With B2GP-PLYP-D3(BJ)//ωB97X-D3(BJ), we obtain for the gas-phase dissociative electron attachment e⁻ + WCp2H2 → WCp2H + H⁻ (remark: not checked against measurements) a thermodynamic threshold energy at 0 K of 2.62 eV. With r2SCAN+rVV10, we obtain for Mg-Si co-doped h-BN-like GaN (12.5% Mg, 12.5% Si of cation sites), constrained to be planar (zero stress, one Ga36Mg6Si6N48 special quasirandom structure (SQS)) an effective CN of N of 3.7 and a mean bond length of nitrogen atoms of 1.934 angstrom.